Formula	Space group	System	Functional	Result
NaZn2InTe4	I-42m	-	HSEsol	V/N 32.1 Å³/atom
MgHgS2	P-4m2	-	HSE	ΔE_f -0.91 eV per atom
BiAsO4	I41/a	-	Boltzmann equation in r2SCAN	relative coherence contribution to the lattice thermal conductivity at 300 K (BTE, r2SCAN) 12.87 %; max/min LTC anisotropy at 300 K (DFT-r2SCAN + BTE) 1.44; r2SCAN BTE phonon thermal conductivity κ_ph in the direction of poorest heat conduction at 300 K 2.01 W m-1 K-1; average phonon linewidth-to-frequency ratio at 300 K from the Boltzmann transport equation with r2SCAN 2.64 %; r2SCAN direction-averaged lattice thermal conductivity κ_L at 300 K 2.61 W m-1 K-1
Ca2HfO4	Pbam	-	r²SCAN	net spin moment 0.00 μB per atom
Ba3Pt2Zn2As4	P-3m1	(01-14) surface	r²SCAN	surface energy 0.59 J/m²
NbSeSCl2	C2/m	carriers: electrons	HSE06 with spin-orbit coupling where it matters, at 300 K	electron density-of-states effective mass (HSE06) 2.41 mₑ
MnP-type molybdenum monoarsenide	-	-	r²SCAN	theoretical density 8.70 g/cm3; signed distance to the hull of all other phases (positive above) 44 meV atom⁻¹; DOS at the Fermi level 0.52 per eV per atom
Ba5Ta4O15	P-3m1	-	a fit to the RPA's screening (on r2SCAN's bands)	inverse screening length 1.41 Å⁻¹